Calculated properties

According to mBEEF, a neutral Y vacancy (14-fold site) in Y4AuAl3 (P4/mmm) (32-atom cell, from the pure elements) (remark: doubtful: it includes the strain energy of another functional's geometry) has a defect formation enthalpy ΔHf of 1.57 eV. According to r2SCAN, a V_{Ga} (q = 0) center (site 3 of 4) in Ga4Al2BP7 (R3m) (vs. pure elements, 56 atoms/cell) (remark: doubtful) has a defect formation enthalpy ΔHf of 4.44 eV. At the SevenNet-l3i5 (machine-learned potential) level, a V_{O} (q = 0) center (site 3 of 3) in Ti4CO5 (P-1) (vs. pure elements, 30 atoms/cell) shows a defect formation enthalpy ΔHf of 5.06 eV. At the TM level, a neutral Sb vacancy (site 2 of 4) in Ga3AlSb4 (Pm) (32-atom cell, from the pure elements) (remark: doubtful: it includes the strain energy of another functional's geometry) shows a defect formation enthalpy ΔHf of 2.96 eV. At the r2SCAN level, a V_{Al} (q = 0) center (next to 11 Al and 4 Cu) in RuCu3Al8 (C222) (vs. pure elements, 36 atoms/cell) shows a defect formation enthalpy ΔHf of 1.03 eV. At the LDA level, a V_{Pd} (q = 0) center in K3PdH5 (P4/mbm) (vs. pure elements, 36 atoms/cell) (remark: doubtful: it includes the strain energy of another functional's geometry) shows a defect formation enthalpy ΔHf of 3.05 eV. At the HSE06 level, an Al_{La} (q = 0) center in LaIr2Al3 (Cmcm) (vs. pure elements, 24 atoms/cell) (remark: doubtful: it includes the strain energy of another functional's geometry) shows a defect formation enthalpy ΔHf of 2.92 eV. At the r2SCAN level, a Ga_{As} (q = 0) center (site 1 of 3) in Ga3As2Sb (P-4m2) (vs. pure elements, 24 atoms/cell) shows a defect formation enthalpy ΔHf of 1.79 eV. According to LDA, an Al_{i} (q = 0) center in Ga4Al3As7 (Imm2) (vs. pure elements, 28 atoms/cell) (remark: doubtful: it includes the strain energy of another functional's geometry) has a defect formation enthalpy ΔHf of 2.80 eV. According to PET-MAD-S 1.6 (machine-learned potential), a neutral F interstitial in Ba4SrTe5 (R-3m) (30-atom cell, from the pure elements) has a defect formation enthalpy ΔHf of -3.88 eV. According to HSE06, a Se_{S} (q = 0) center (site 1 of 2) in Y8PtSe3S4 (R-3m) (vs. pure elements, 64 atoms/cell) (remark: doubtful: it includes the strain energy of another functional's geometry) has a defect formation enthalpy ΔHf of 0.19 eV. According to r2SCAN, a V_{La} (q = 0) center in MgLa2Ni4Ge3 (P-4m2) (vs. pure elements, 30 atoms/cell) has a defect formation enthalpy ΔHf of 4.23 eV. At the MACE-MPA-0 (machine-learned potential) level, a V_{As} (q = 0) center in ordered AlP0.5As0.5 (P-4m2) (vs. pure elements, 32 atoms/cell) shows a defect formation enthalpy ΔHf of 3.29 eV. According to r2SCAN, an O_{i} (q = 0) center in LaSc2O4 (Fd-3m) (vs. pure elements, 56 atoms/cell) has a defect formation enthalpy ΔHf of -6.49 eV. According to r2SCAN, a neutral La interstitial in La6Ge2Te3S (P-1) (36-atom cell, from the pure elements) has a defect formation enthalpy ΔHf of 3.51 eV. At the HSE06 level, a neutral Th vacancy in ThPtAl (P31m) (54-atom cell, from the pure elements) (remark: doubtful: it includes the strain energy of another functional's geometry) shows a defect formation enthalpy ΔHf of 3.88 eV.